wurtzite aluminium nitride [P63mc], Al vacancy (VAl), net magnetization 1 μB (q = -2), 0 μB (q = -3), metastable geometry for q = -2 by HSE (remark: such energies were too low in their lab check) => vertical emission energy for recombination of a conduction band electron with the defect in charge state -2 1.96 eV, vertical electron photoionization energy of the defect in charge state -3 3.44 eV, E_em for hole capture at q = -3 (vertical, if radiative) 2.15 eV, optical ionization energy (vertical) for hole detrapping from charge -2 3.63 eV
HfSiO4 [I41/amd], Ga on Hf's site by r²SCAN => Ga–O nearest-neighbour bond length for charge +1 1.94 Å, off-centre displacement of the Ga atom at charge +1 0.39 Å, Ga–O nearest-neighbour bond length for charge 0 1.97 Å, off-centre displacement of the Ga atom at charge 0 0.26 Å, Ga–O nearest-neighbour bond length for charge -2 2.18 Å, off-centre displacement of the Ga atom at charge -2 0.00 Å